[vdW-DF2] SnSb4Te7 (space group P-3m1): calculated band gap = 0.23 eV
[HISS] NbAu (space group P4/mmm): calculated band gap = 0.00 eV